Simulation summary

Q: What does DFT-HSE06 give for Ba7Sb4O in C2/m?
A: The minimum distance between any two atoms is 2.392 Å.